- β-Si3N4(0001) with 6.0 F and 6.0 NH per nm², reaction Si* + F* + SiBr4(g) → SiBr* + SiFBr3(g) at a top Si atom (originally bonded to 3 N and 1 F), 1.50 nm² cell: rev-vdW-DF2//r²SCAN+rVV10 (remark: not checked against measurements) ΔE_uptake of the ligand 0.18 eV